DFT results

r2SCAN+U gives Ga2O3 (Ia-3) a density of 6.26 g/cm³. In the lab, Ga2O3 (alpha, R-3c) shows a density of 6.44 g/cm³.
r2SCAN gives ordered OsGa0.5Al1.5 (Amm2, No. 38) a density of 10.62 g/cm³, an energy above competing phases of 17 meV/atom and a cohesive energy of 5.50 eV/atom.
r2SCAN gives BaAgGe (P63/mmc) a density of 6.09 g/cm³, an energy above competing phases of 59 meV/atom, a cohesive energy of 3.38 eV/atom and a states at Fermi level of 0.89 per eV per atom.
r2SCAN gives Rb2BiNbO6 (Amm2, No. 38) a density of 6.52 g/cm³, an energy above competing phases of 60 meV/atom and a cohesive energy of 4.66 eV/atom.